First-principles data

Compound; Space group; Theory; Remark; Highest phonon wavenumber at q = 0 (without LO–TO splitting) [cm^-1]
AuSnBi2; Pmmn; PBEsol; without LO-TO splitting; 135
Hf₂ZrN; Cmmm; SevenNet-l3i5 (machine-learned potential); without LO-TO splitting; 539